Computed values

## alpha-aluminum(III) oxide in R-3c, #167, zinc–vacancy complex (ZnAl–VO), charge -1, atom: Al with 5 O at 1.80 to 2.00 Å, 2.0 Å from the defect
r²SCAN ΔSCF results
remark: such values missed their lab check, which had only other elements
Al 2p core-level shift relative to the perfect crystal: -0.64 eV
initial-state component of the aluminum 2p XPS chemical shift, referenced to the defect-free host: -0.37 eV
final-state term of the Al 2p CLS (referenced to the defect-free bulk): -0.27 eV

## 2H-aluminium nitride, aluminum-site osmium (OsAl), charge +1, atom: Al with 4 N at 1.88 to 1.99 Å, 4.7 Å from the defect
PBEsol ΔSCF on r²SCAN geometries results
remark: such values missed their lab check, which had only other elements
Al 2p core-level shift relative to the perfect crystal: 0.65 eV